## ordered CuAlTe₁.₅S₀.₅ (C2, monoclinic)
r2SCAN+rVV10 results
Cu rms displacement from equilibrium along a, ⟨u_a²⟩^(1/2), at 298 K: 0.126 Å
root mean square displacement (RMSD) of Cu along the crystallographic b axis at 298 K: 0.126 Å
rms thermal displacement of Cu atoms parallel to c at 298 K: 0.128 Å
Al rms displacement from equilibrium along a, ⟨u_a²⟩^(1/2), at 298 K: 0.098 Å
root mean square displacement (RMSD) of Al along the crystallographic b axis at 298 K: 0.103 Å
rms thermal displacement of Al atoms parallel to c at 298 K: 0.101 Å

## Ga₂MgSe₃Te (P1, triclinic)
r2SCAN+rVV10 results
Mg rms displacement from equilibrium along a, ⟨u_a²⟩^(1/2), at 298 K: 0.121 Å
root mean square displacement (RMSD) of Mg along the crystallographic b axis at 298 K: 0.116 Å
rms thermal displacement of Mg atoms parallel to c at 298 K: 0.126 Å
Ga rms displacement from equilibrium along a, ⟨u_a²⟩^(1/2), at 298 K: 0.113 Å
root mean square displacement (RMSD) of Ga along the crystallographic b axis at 298 K: 0.113 Å
rms thermal displacement of Ga atoms parallel to c at 298 K: 0.106 Å

## GePO3F (P21/c)
r2SCAN+rVV10 results
Ge rms displacement from equilibrium along a, ⟨u_a²⟩^(1/2), at 298 K: 0.113 Å
root mean square displacement (RMSD) of Ge along the crystallographic b axis at 298 K: 0.123 Å
rms thermal displacement of Ge atoms parallel to c at 298 K: 0.111 Å
P rms displacement from equilibrium along a, ⟨u_a²⟩^(1/2), at 298 K: 0.092 Å
root mean square displacement (RMSD) of P along the crystallographic b axis at 298 K: 0.103 Å
rms thermal displacement of P atoms parallel to c at 298 K: 0.110 Å

## InSnVF6 (P1)
r2SCAN+U+rVV10 results
In rms displacement from equilibrium along a, ⟨u_a²⟩^(1/2), at 298 K: 0.146 Å
root mean square displacement (RMSD) of In along the crystallographic b axis at 298 K: 0.156 Å
rms thermal displacement of In atoms parallel to c at 298 K: 0.151 Å
Sn rms displacement from equilibrium along a, ⟨u_a²⟩^(1/2), at 298 K: 0.144 Å
root mean square displacement (RMSD) of Sn along the crystallographic b axis at 298 K: 0.129 Å
rms thermal displacement of Sn atoms parallel to c at 298 K: 0.131 Å

## Li₂O₄W(IV)
r2SCAN results
O rms displacement from equilibrium along a, ⟨u_a²⟩^(1/2), at 298 K: 0.095 Å
root mean square displacement (RMSD) of O along the crystallographic b axis at 298 K: 0.095 Å
rms thermal displacement of O atoms parallel to c at 298 K: 0.092 Å

## CH3CsN2O (P212121)
r2SCAN+rVV10 results
Cs rms displacement from equilibrium along a, ⟨u_a²⟩^(1/2), at 298 K: 0.162 Å
root mean square displacement (RMSD) of Cs along the crystallographic b axis at 298 K: 0.153 Å
rms thermal displacement of Cs atoms parallel to c at 298 K: 0.166 Å
C rms displacement from equilibrium along a, ⟨u_a²⟩^(1/2), at 298 K: 0.128 Å
root mean square displacement (RMSD) of C along the crystallographic b axis at 298 K: 0.138 Å
rms thermal displacement of C atoms parallel to c at 298 K: 0.139 Å

## AgBiIn₄S₈ (R3m, rhombohedral)
r2SCAN results
rms thermal displacement of S atoms parallel to c at 298 K: 0.111 Å
u_rms of S perpendicular to c at 298 K: 0.105 Å

## O₄VZn₂ (C2/m, monoclinic)
r2SCAN+U results
Zn rms displacement from equilibrium along a, ⟨u_a²⟩^(1/2), at 298 K: 0.106 Å
root mean square displacement (RMSD) of Zn along the crystallographic b axis at 298 K: 0.085 Å
rms thermal displacement of Zn atoms parallel to c at 298 K: 0.075 Å
V rms displacement from equilibrium along a, ⟨u_a²⟩^(1/2), at 298 K: 0.074 Å
root mean square displacement (RMSD) of V along the crystallographic b axis at 298 K: 0.077 Å
rms thermal displacement of V atoms parallel to c at 298 K: 0.074 Å

## Ag₂HgSeSiTe₃ (Cm, monoclinic)
r2SCAN+rVV10 results
Se rms displacement from equilibrium along a, ⟨u_a²⟩^(1/2), at 298 K: 0.121 Å
root mean square displacement (RMSD) of Se along the crystallographic b axis at 298 K: 0.154 Å
rms thermal displacement of Se atoms parallel to c at 298 K: 0.130 Å

## ordered ZnSnSb₁.₅P₀.₅ (C2, monoclinic)
r2SCAN+rVV10 results
Zn rms displacement from equilibrium along a, ⟨u_a²⟩^(1/2), at 298 K: 0.120 Å
root mean square displacement (RMSD) of Zn along the crystallographic b axis at 298 K: 0.119 Å
rms thermal displacement of Zn atoms parallel to c at 298 K: 0.120 Å
Sn rms displacement from equilibrium along a, ⟨u_a²⟩^(1/2), at 298 K: 0.102 Å
root mean square displacement (RMSD) of Sn along the crystallographic b axis at 298 K: 0.105 Å
rms thermal displacement of Sn atoms parallel to c at 298 K: 0.106 Å

## O₈P₂W (C2/m, monoclinic)
r2SCAN+rVV10 results
O rms displacement from equilibrium along a, ⟨u_a²⟩^(1/2), at 298 K: 0.106 Å
root mean square displacement (RMSD) of O along the crystallographic b axis at 298 K: 0.100 Å
rms thermal displacement of O atoms parallel to c at 298 K: 0.097 Å

## AgO₆V₂ (P-1, triclinic)
r2SCAN results
Ag rms displacement from equilibrium along a, ⟨u_a²⟩^(1/2), at 298 K: 0.085 Å
root mean square displacement (RMSD) of Ag along the crystallographic b axis at 298 K: 0.078 Å
rms thermal displacement of Ag atoms parallel to c at 298 K: 0.073 Å
V rms displacement from equilibrium along a, ⟨u_a²⟩^(1/2), at 298 K: 0.065 Å
root mean square displacement (RMSD) of V along the crystallographic b axis at 298 K: 0.067 Å
rms thermal displacement of V atoms parallel to c at 298 K: 0.069 Å

## CuO₄Se (P-1, triclinic)
r2SCAN results
O rms displacement from equilibrium along a, ⟨u_a²⟩^(1/2), at 298 K: 0.122 Å
root mean square displacement (RMSD) of O along the crystallographic b axis at 298 K: 0.135 Å
rms thermal displacement of O atoms parallel to c at 298 K: 0.143 Å

## CuGaTeSe (R3m)
r2SCAN+rVV10 results
rms thermal displacement of Se atoms parallel to c at 298 K: 0.105 Å
u_rms of Se perpendicular to c at 298 K: 0.106 Å

## GaInS₂Se (Cmc2₁, orthorhombic)
r2SCAN+rVV10 results
In rms displacement from equilibrium along a, ⟨u_a²⟩^(1/2), at 298 K: 0.099 Å
root mean square displacement (RMSD) of In along the crystallographic b axis at 298 K: 0.122 Å
rms thermal displacement of In atoms parallel to c at 298 K: 0.101 Å
Ga rms displacement from equilibrium along a, ⟨u_a²⟩^(1/2), at 298 K: 0.096 Å
root mean square displacement (RMSD) of Ga along the crystallographic b axis at 298 K: 0.126 Å
rms thermal displacement of Ga atoms parallel to c at 298 K: 0.093 Å

## Bi₂MnO₆Sn (R3, rhombohedral)
r2SCAN+U results
rms thermal displacement of O atoms parallel to c at 298 K: 0.094 Å
u_rms of O perpendicular to c at 298 K: 0.097 Å